Computed values

| Compound | Space group | Case | Functional | Result |
|---|---|---|---|---|
| ZrTiSi | P4/nmm | - | r2SCAN | length of lattice vector a 3.799 angstrom; lattice parameter c 7.326 angstrom; mass per unit volume 5.252 g/cm³; average nearest-neighbor distance ⟨d_NN⟩ 2.712 angstrom; mean bond length at the Si site for 9-fold coordination 2.740 angstrom |
| Nb7Au | P4/mmm | - | r2SCAN | length of lattice vector a 6.521 angstrom; lattice parameter c 3.369 angstrom; mass per unit volume 9.821 g/cm³; average nearest-neighbor distance ⟨d_NN⟩ 2.834 angstrom |
| Na₂LiTaS₄ | P-42m | - | r2SCAN | length of lattice vector a 6.880 angstrom; lattice parameter c 6.099 angstrom; mass per unit volume 2.083 g/cm³; average nearest-neighbor distance ⟨d_NN⟩ 2.446 angstrom |
| InNiBi | F-43m | - | r2SCAN | length of lattice vector a 6.385 angstrom; mass per unit volume 9.758 g/cm³; average nearest-neighbor distance ⟨d_NN⟩ 2.765 angstrom; mean bond length at the Bi site for 4-fold coordination 2.765 angstrom |
| RbMgAgTe₂ | I-4m2 | - | HSE06 | length of lattice vector a 4.565 angstrom; lattice parameter c 15.63 angstrom; mass per unit volume 4.820 g/cm³; average nearest-neighbor distance ⟨d_NN⟩ 3.068 angstrom; mean bond length at the Rb site for 8-fold coordination 3.898 angstrom |
| Ac₂SeSBr₂ | P-4m2 | +1% isotropic strain within the (001) plane | r2SCAN | length of lattice vector a 5.249 angstrom; lattice parameter c 7.367 angstrom; mass per unit volume 5.930 g/cm³; average nearest-neighbor distance ⟨d_NN⟩ 3.157 angstrom; shortest Br–X distance (X in the first shell) 3.393 angstrom; longest Br bond length in the first coordination shell 3.711 angstrom |
| Sn₂Si₃C₄Ge | P3m1 | - | r2SCAN | length of lattice vector a 3.419 angstrom; lattice parameter c 14.33 angstrom; mass per unit volume 5.065 g/cm³; average nearest-neighbor distance ⟨d_NN⟩ 2.025 angstrom; shortest Ge–X distance (X in the first shell) 2.261 angstrom; longest Ge bond length in the first coordination shell 2.366 angstrom |
| Rb2VF4 | I4/mmm | +0.5% biaxial strain in the (001) plane | HSE06 | length of lattice vector a 4.210 angstrom; lattice parameter c 13.91 angstrom; mass per unit volume 4.013 g/cm³; average nearest-neighbor distance ⟨d_NN⟩ 2.304 angstrom; shortest V–X distance (X in the first shell) 2.086 angstrom; longest V bond length in the first coordination shell 2.105 angstrom |
| MgB₂C₂ | Pnnm | at 15 GPa | r2SCAN | length of lattice vector a 4.502 angstrom; lattice constant b 6.751 angstrom; lattice parameter c 2.726 angstrom; mass per unit volume 2.804 g/cm³; average nearest-neighbor distance ⟨d_NN⟩ 1.688 angstrom; shortest Mg–X distance (X in the first shell) 2.252 angstrom |
| ScAgW₂O₈ | I-4m2 | at 7.5 GPa | r2SCAN | length of lattice vector a 7.078 angstrom; lattice parameter c 6.217 angstrom; mass per unit volume 6.914 g/cm³; average nearest-neighbor distance ⟨d_NN⟩ 1.840 angstrom; average W-site bond length (4 nearest neighbors) 1.772 angstrom |
| Ru₅Si | P2/m | - | r2SCAN | length of lattice vector a 3.745 angstrom; lattice constant b 3.742 angstrom; lattice parameter c 6.041 angstrom; mass per unit volume 11.00 g/cm³; average nearest-neighbor distance ⟨d_NN⟩ 2.607 angstrom; mean bond length at the Si site for 12-fold coordination 2.689 angstrom |
| Cd₃ZnTe₄ | Amm2 | [100] axis strained uniaxially by -3% | HSE06 | length of lattice vector a 4.424 angstrom; lattice constant b 9.142 angstrom; lattice parameter c 13.17 angstrom; mass per unit volume 5.693 g/cm³; average nearest-neighbor distance ⟨d_NN⟩ 2.748 angstrom; shortest Te–X distance (X in the first shell) 2.692 angstrom |